According to PBEsol, the band of the bend of OH bonded to Si (mixed with the Si-O stretch of OH bonded to Si; motion of the slab's own bonds; 2 modes per cell) at the reacting site before the step O-H* + SiMe3(NMe2) → O-SiMe3* + HNMe2 on OH-terminated α-cristobalite SiO2(101) with 4.9 single Si-OH groups per nm² (slab model with a cell area of 1.6 nm²) (remark: such values missed their lab check in r2SCAN+rVV10) has an intensity-weighted mean harmonic frequency of 991 cm^-1.